Simulation summary

InGaAl4P6 (P3m1, trigonal), (0001) biaxial strain, ε = -3% by r2SCAN → static dielectric constant 10.0
MgSc2SnO6 (R3, rhombohedral), under 12 GPa by PBEsol → static dielectric constant 13.0